| formula | case | method | remark | relative energy of the initial configuration (zero: neutral passivated defect alone + gaseous HCl) [eV] |
|---|---|---|---|---|
| unsaturated bond on a Ga atom bonded to three N atoms, close to the interface of SiO2 on the polar faces of Al0.25Ga0.75N | 0.6 Å into the Al0.25Ga0.75N from interface 1, the metal face, (0001), of Al0.25Ga0.75N against SiO2, total charge 0, reaction: among the atoms of Ga-H + HCl, a step that breaks Ga-O, Ga-H and Cl-H and forms Al-Cl and H-H | r²SCAN | one path at one site in one model; an end point may not be fully relaxed; may include a change elsewhere in the stack; not checked against measurements | 0.67 |